DFT results

At the r2SCAN level, an O atom (bonded to 2 Ga and 1 Zn; 3.80 Å from the defect) at interstitial H (charge -1; as a hydroxyl; nearest metals Zn at 2.4 Å, Ga at 2.5 Å, In at 2.6 Å, Zn at 2.7 Å and Zn at 2.7 Å) in amorphous indium gallium zinc oxide with an atomic ratio of In:Ga:Zn = 1:4:1 (remark: such values missed their lab check; a learned potential made the glass; it may ionize in a larger cell; metals trap two of the electrons, and in HSE06 such forms are almost never as stable as charge +1) shows an oxygen-17 quadrupolar coupling C_Q of 4.49 MHz and an EFG asymmetry parameter η of 0.63.
According to ωB97M-V/SMD//B3LYP-D4, the intermediate in the aqueous oxidation of the Si-As bond of SiH2(OH)-AsH2 (a cluster model of arsenic-doped silicon) by H2O2 with HF (3 further explicit waters, etchant at 1 mol/L, its parts already together, multistep oxidation; at this point: adduct) has a bond order (Wiberg) of the Si–As linkage to the departing fragment of 0.71, a net atomic charge of the silicon centre from intrinsic atomic orbitals of 1.07 e and a leaving As atom charge (IAO) of -0.24 e.